DFT results

Formula & Space group & Theory & Remark & Atomic volume [Å^3/atom] \\
\hline
MoCo & P4/mmm & HSE06 & - & 12 \\
CaCrOS & Cmc2$_{1}$ & HSE06 & doubtful & 18 \\
YCuRh2C & P4/mmm & r2SCAN & - & 14 \\
K$_{3}$Ag$_{3}$BiP & R3m & SevenNet-0 (machine-learned potential) & - & 31 \\
ordered CaSe$_{0.5}$S$_{0.5}$ & R$\bar{3}$m & MACE-MPA-0 (machine-learned potential) & - & 25 \\
La$_{3}$ScO & Pm$\bar{3}$m & PBEsol & - & 26 \\
ordered Ti$_{0.5}$Zr$_{0.5}$Ni & Amm2 & SevenNet-l3i5 (machine-learned potential) & - & 15 \\
In$_{4}$Ga$_{2}$P$_{3}$As$_{3}$ & P3m1 & LDA & - & 24 \\